Simulation summary

Q: What does r2SCAN on HSE06 geometries give for a Mn_Hf center in ordered Hf0.5Zr0.5O2 in Pc (polar orthorhombic phase, Hf and Zr in alternate (001) planes, charge -1, spin 2, about C1 symmetry, nucleus: Mn with 6 O at 1.93 to 2.44 Å, part of the defect and with the most spin) (remark: not checked against measurements; the sign means little, as η is near 1)?
A: The quadrupole coupling eQVzz/h of ⁵⁵Mn is -27.7 MHz.

Task: estimate the HSE06 result for the In_Ga-Mn_Ga associate in hexagonal gallium(III) nitride (charge 0, spin 2, about Cs symmetry, nucleus: Mn with 4 N at 1.92 to 2.03 Å, part of the defect and with the most spin) (remark: not checked against measurements).
Answer: quadrupole coupling eQVzz/h of ⁵⁵Mn 55.4 MHz and field-gradient asymmetry η 0.88